DFT results

[r2SCAN+rVV10] hydroxylated m-HfO2(001) with 7.6 bridging OH/nm², band of the antisymmetric Hf-O stretch of OH bonded to two Hf (mixed with the bend of OH bonded to two Hf; symmetric Hf-O stretch of OH bonded to two Hf; 3 modes per cell) at the reacting site before the step O-H* + MoO2Cl2 → O-MoO2Cl* + HCl, lateral cell size 1.1 nm² (remark: such values missed their lab check in r2SCAN+rVV10; less sure, as it couples to atoms that were held): harmonic wavenumber of the band's lowest mode = 483 cm-1, harmonic wavenumber of the band's highest mode = 520 cm-1
[r2SCAN+rVV10] α-cristobalite SiO2(101) with 4.9 single silanols per nm², band of the antisymmetric deformation of CH3 bonded to Si (6 modes per cell) at the reacting site before the step O-SiMe3* + BCl3 → O-BCl2* + SiMe3Cl (earlier: SiMe3(NMe2) binds at O-H and loses NMe2 as HNMe2), 1.6 nm² cell (remark: such values missed their lab check in r2SCAN+rVV10): harmonic wavenumber of the band's lowest mode = 1434 cm-1, harmonic wavenumber of the band's highest mode = 1465 cm-1, harmonic wavenumber (as seen by a field normal to the surface) = 1460 cm-1, harmonic wavenumber (as seen by a field parallel to the surface) = 1449 cm-1
[r2SCAN+rVV10] otherwise H-covered Si(110), band of the antisymmetric Ge-Cl stretch of Cl bonded to Ge (2 modes per cell) at the reacting site after the step GeCl4(g) → GeCl3* + Cl* (at two bonded surface atoms (bare Si and bare Si)), 1.3 nm² cell (remark: the product may have lower forms): harmonic wavenumber of the band's lowest mode = 393 cm-1, harmonic wavenumber of the band's highest mode = 401 cm-1
[r2SCAN+rVV10] amorphous Si3N4 with 4.3 NH2 and 4.3 NH per nm², band of the Si-N stretch of NH2 bonded to Si (the lower in wavenumber of 2 such; 2 modes per cell) at the reacting site after the step N-H* + SiMe3(NMe2) → N-SiMe3* + HNMe2, 1.2 nm² cell (remark: such values missed their lab check in r2SCAN+rVV10; one small patch, and a learned potential made the glass; the product may have lower forms): harmonic wavenumber of the band's lowest mode = 796 cm-1, harmonic wavenumber of the band's highest mode = 811 cm-1
[r2SCAN+rVV10] amorphous InGaZnO4 with 6.9 OH per nm², band of the antisymmetric C-H stretch of CH3 bonded to C (6 modes per cell) at the reacting site after the step O-H* + Si(OEt)4 → O-Si(OEt)3* + EtOH, 1.2 nm² cell (remark: such values missed their lab check in r2SCAN+rVV10; one small patch, and a learned potential made the glass; the product may have lower forms): harmonic wavenumber of the band's lowest mode = 3080 cm-1, harmonic wavenumber of the band's highest mode = 3104 cm-1